DFT results

Al2 C1 S1 (space group I-42d) / an NMR calculation (GIPAW in r2SCAN-L, calibrated on measured shifts) / mean δ(¹³C): 59.5 ppm